Calculated properties

[LDA] parallel heterobilayer of CdBr2 on InSe with AbbA BcA stacking, stacking sequence read from the bottom up, capital letters denote anions, lattice-matched by strain (remark: not checked against measurements): van der Waals gap (distance between facing atomic planes) = 2.994 Å, Δφ (electrostatic potential in vacuum, above minus below) = 79.9 mV, interlayer shear phonon frequency with the layers treated as rigid = 13.2 cm⁻¹, interlayer breathing mode frequency in the rigid-layer approximation = 25.6 cm⁻¹
[PBE0-D3(BJ)//ωB97X-D3(BJ)] gaseous Mo(CO)5(PH3), name: pentacarbonyl(phosphine)molybdenum (remark: not checked against measurements; the ion is at best metastable): adiabatic electron affinity = 0.64 eV, vertical electron detachment energy of the anion = 0.74 eV
[r²SCAN+rVV10] single Zn atom on suspended single-layer 1T-ZrS2 with one V_S in the top face, adatom site after deposition from below: Zn Bader charge = 0.93 e, shortest zinc–sulfur distance = 2.22 Å
[RPBE-D3//r²SCAN+rVV10] SiH2(NMe2)2 adsorbed on bare α-Al2O3(0001), adsorbed as the whole molecule, 0.73 per square nanometre (remark: not checked against measurements; partly dissociated, with a bond stretched by over 18%; a bond of the surface opens): ΔE_ads (negative means binding) = -2.98 eV